{"formula": "SiH(ads) on Ru(10-15)", "case": "A = 1.35 nm²", "xc": "r²SCAN+rVV10//rev-vdW-DF2", "remark": "a forced packing, past saturation", "average formation energy per adsorbate at a coverage of 17.7 nm⁻², relative to gas-phase SiH4 and H2 [eV]": -1.11}
{"formula": "titanium–cadmium neutral-atom pair in isolation", "case": "lowest-energy electronic solution found, vs. two non-interacting atoms", "xc": "scalar-relativistic PBE0", "remark": "not checked against measurements; the basis may hold a barely bound electron too tightly", "interatomic potential energy U(r) at r = 0.25 Å [eV]": 10808.0}
{"formula": "amorphous In-Ga-Zn-O (In:Ga:Zn = 10:1:1)", "case": "In atom (bonded to 5 O; 3.83 Å from the defect) at an O vacancy (charge +2; the missing O was bonded to 2 In and 1 Ga; nearest metals In at 2.0 Å, In at 2.2 Å, Ga at 2.3 Å, In at 3.6 Å and Zn at 3.8 Å)", "xc": "LAK on r²SCAN geometries", "remark": "such values missed their lab check, which had only other elements; a learned potential made the glass; includes a lasting rearrangement of the glass", "¹¹⁵In NQCC (C_Q) [MHz]": 180}
{"formula": "Si2H6 adsorbed on Si-terminated CoSi2(111) precovered with 5.4 SiCl per nm²", "case": "1.12 nm² cell", "xc": "RPBE//rev-vdW-DF2", "remark": "the same calculation in rev-vdW-DF2 missed its lab check on clean surfaces", "adsorption energy E_ads (negative = bound) [eV]": 0.27, "ΔE_ads relative to the clean surface (positive = weaker adsorption) [eV]": 0.08}
{"formula": "2H-WS2", "sg": "P63/mmc", "case": "interstitial Si", "xc": "r²SCAN+rVV10", "remark": "the spin is unsure; a lower state may be missing", "unpaired-electron count n_unp at a net charge of +2": 0.0, "unpaired-electron count n_unp at a net charge of +1": 1, "unpaired-electron count n_unp at a net charge of 0": 0.0, "unpaired-electron count n_unp at a net charge of -2": 0.0}
{"formula": "aqueous cleavage of the Si-N bond of Si(OH)3-NH2 (a cluster model of silicon nitride) by water (helped by NH4⁺)", "case": "associative attack at 1 molar etchant, with 3 more water molecules included explicitly", "xc": "r²SCAN-D4/SMD//B3LYP-D4", "remark": "this method missed its lab check; the change with temperature is unreliable; ωB97M-V's Si-N barriers are far below those from measured etch rates", "log10 of the Eyring rate constant per bond (s⁻¹) at 80 °C and 1 M etchant": 8.0}
{"formula": "clean (111) surface of copper", "case": "etch step HCl(g) → Cl (on 3 Cu) + H (on 3 Cu) (HCl breaking its H-Cl bond), cell area 0.88 nm²", "xc": "transition-state theory on rev-vdW-DF2//r²SCAN+rVV10", "remark": "not checked against measurements", "log10(rate/s⁻¹) per free site, from the gas at 1 Torr and 25 °C": 4.0, "log10(rate/s⁻¹) per free site, from the gas at 1 Torr and 250 °C": 3.8, "log10(rate/s⁻¹) per free site, from the gas at 1 Torr and 600 °C": 4.0, "log10(k/s⁻¹) from the adsorbed state at 25 °C": 9.7, "log10(k/s⁻¹) from the adsorbed state at 250 °C": 10.6}
{"formula": "an O vacancy in amorphous Ga-Zn oxide (Ga:Zn = 5:1)", "xc": "HSE06", "remark": "a learned potential made the glass; not checked against measurements", "σ_sites of the minimum single-hop vacancy hopping barrier, q = +2 [eV]": 0.44}
{"formula": "pristine TiN(100)", "case": "inhibitor layer of butanal (bound by butanal → C4H7O* + ½ H2), 0.6 molecules per nm² in a 1.78 nm² surface cell", "xc": "r²SCAN+rVV10", "θ_vdW": 0.15, "diameter of the largest opening between the molecules [Å]": 11.8, "⟨z_top⟩ of the adsorbed molecules relative to the surface [Å]": 5.2}
{"formula": "Ir(111), with a quarter layer of O in fcc hollows (2×2)", "case": "surface Ir atom (bonded to 12 Ir; 3.4 Å below the surface's top heavy atom; one of 16 alike)", "xc": "PBEsol ΔSCF on r²SCAN+rVV10 geometries", "Ir 4f7/2 core-electron binding energy (CEBE) from EF on a scale anchored to one measured line [eV]": 60.88, "Ir 4f7/2 CLS relative to the substrate component [eV]": 0.08}
{"formula": "vacuum-separated HfO2 (100) slab containing 6 cation planes and constructed from the antipolar orthorhombic structure (space group Pbca)", "case": "ε∥ = -1.5% (biaxial), both faces clean, (hkl) in the 10.0 × 5.2 × 5.0 Å setting", "xc": "HSE06 on r²SCAN+rVV10 geometries", "remark": "not checked against measurements; the k-mesh can miss a band edge", "electron affinity from the bulk band edge for the surface with the higher vacuum level [eV]": 2.85, "electron affinity χ of the lower-E_vac face, referenced to the bulk conduction band minimum [eV]": 2.50}
{"formula": "fcc Cu(111) / AlAu2-terminated P21/m AuAl(101) junction", "case": "written bottom/top, 11:2 surface unit cells matched, mismatch strain up to 2.1%, each crystal twisted by 7° from the previous one (close-packed rows)", "xc": "PBEsol + SOC + Landauer transport", "remark": "the same calculation in r2SCAN missed its lab check on sharp joins of pure metals; an idealized interface", "RA [fΩ m²]": 0.940, "⟨R⟩ for electrons impinging from the bottom Cu lead [%]": 60.3, "mean electron reflection probability for incidence from the upper AuAl [%]": 22.9, "areal Landauer conductance [×10¹⁵ S/m²]": 0.4428}